Computed values

crystal & space group & system & functional & remark & result \\
\hline
monoclinic HfO2 & P21/c & Si on Hf's site next to Si on Hf's site, net spin 1 μB at charge -1 and 0 μB at charge -2 & HISS & one charge is never the lowest (negative U); such values missed their lab check & vertical photoionization energy (electron release from charge -2) 2.47 eV \\
bixbyite In2O3 & Ia-3 & N on O's site next to a vacancy of In, on the In site with 6 O neighbours at a mean 2.19 Å, net spin 1 μB at charge +3 and 0 μB at charge +2 & DD-r2SCAN & it has rearranged away from the named sites; one charge is never the lowest (negative U); the same atoms are lower as another defect; the host also self-traps holes; such values missed their lab check & vertical photoionization energy (hole release from charge +3) 2.00 eV \\
4H-SiC & P6_3mc & O–H complex (O_i–H_i), spin magnetic moments of 1 and 0 μB in charge states 0 and -1, respectively, metastable in charge state -1 & DD-r2SCAN & one charge is never the lowest (negative U); such values missed their lab check & vertical photoionization energy (electron release from charge -1) 0.93 eV; vertical emission energy if radiative (hole capture at charge -1) 2.57 eV \\
HfZrO4 & Pc & vacancy–vacancy complex (Vac_O–Vac_O), on the O site with 2 Hf + 2 Zr neighbours at a mean 2.19 Å and the O site with 2 Hf + 2 Zr neighbours at a mean 2.19 Å, net spin 0 μB at charge 0 and 1 μB at charge -1, metastable configuration at charge 0 & HSE06 & one charge is never the lowest (negative U); such energies were too low in their lab check & vertical photoionization energy (electron release from charge -1) 1.37 eV \\
beta-Ga2O3 & C2/m & vacancy of Ga next to interstitial H, on the Ga site with 4 O neighbours at a mean 1.84 Å, net spin 1 μB at charge +1 and 2 μB at charge 0, in a metastable form at charge +1 & r2SCAN & may be a broken-symmetry spin state; one charge is never the lowest (negative U); the spin is unsure; the host also self-traps holes; such energies were too low in their lab check & vertical photoionization energy (hole release from charge +1) 1.05 eV \\
rhombohedral LaAlO3 & R-3c & Mn on Al's site, net spin 4 μB at charge 0 and 5 μB at charge -1 & r2SCAN & such energies were too low in their lab check & vertical photoionization energy (electron release from charge -1) 2.53 eV; vertical emission energy if radiative (hole capture at charge -1) 1.86 eV; vertical photoionization energy (hole release from charge 0) 4.38 eV \\
diamond cubic Si & Fd-3m & C on Si's site next to interstitial Cl, net spin 1 μB at charge 0 and 0 μB at charge -1, in a metastable form at charge 0 & HSE06 & it has rearranged away from the named sites; such energies were too low in their lab check & vertical photoionization energy (electron release from charge -1) 0.36 eV; vertical emission energy if radiative (hole capture at charge -1) 0.78 eV \\
cubic Y2O3 & Ia-3 & Hf on Y's site, on the Y site with 6 O neighbours at a mean 2.28 Å, net spin 1 μB at charge 0 and 0 μB at charge -1, in a metastable form at charge -1 & r2SCAN & a lower electronic state was found; one charge would lose its carrier to a band; such energies were too low in their lab check & vertical photoionization energy (electron release from charge -1) 0.60 eV \\